DFT results

Task: estimate the r²SCAN+rVV10 result for Zn2AsBr (Pbam).
Answer: energy of formation -0.50 eV/atom